The (100) surface of In2Ga2S3Se3 in C2 (19.0 Å film) was studied in HSE06 hybrid DFT, where its calculated lowest direct bandgap equals 1.055 eV.
Within PET-OMat-S (machine-learned potential), an yttrium-for-hafnium substitution (Y<sub>Hf</sub>) in a sheet of Hf<sub>3</sub>S<sub>4</sub>Se<sub>2</sub> (substituted fraction x = 1/12) is found to have a substitution energy of -0.19 eV.